DFT results

W3O7(PO4) (P2_12_12_1, No. 19), (001) surface, O-terminated, with WO, O, O and WO beneath
functional: r2SCAN meta-GGA
surface energy: 0.75 J/m²

Tb-Au-In compound TbAuIn (P-62m, No. 189), (10-10) surface, terminated by half a layer of TbAuIn, with In beneath
functional: r2SCAN meta-GGA
surface energy: 1.32 J/m²

Ca-Pt-Al compound CaPtAl (Pnma, No. 62), (101) surface, Ca-terminated, with Pt beneath
functional: r2SCAN meta-GGA
surface energy: 0.84 J/m²

Sc3IrO (Cmcm), (130) surface, ending in Ir over Sc
functional: r2SCAN meta-GGA
surface energy: 1.28 J/m²

ZrNi4Ag (F-43m), (100) surface, ending in half a plane of Ag over 2 Ni
functional: r2SCAN meta-GGA
surface energy: 2.34 J/m²

zinc manganese telluride Zn2MnTe3 (Cc, No. 9), (010) surface, ZnMnTe2-terminated, with Zn2Te2 beneath
functional: r2SCAN+rVV10
surface energy: 0.50 J/m²

CuAu-type copper indium diselenide(100), terminated by half a layer of InSe, with CuSe beneath
functional: r2SCAN+rVV10
surface energy: 0.62 J/m²

Ni-Pt compound Ni2Pt (C2/m, No. 12), (11-2) surface, Ni2Pt-terminated, with Ni2Pt beneath
functional: r2SCAN meta-GGA
surface energy: 1.81 J/m²